Calculated properties

Sc2Y2As2BiSb (Pm, #6) by SCAN+rVV10 (remark: doubtful: it includes the strain energy of another functional's geometry) -> ΔE_mix vs. R3m ScYAsSb and R3m ScYAsBi 1.042 meV atom⁻¹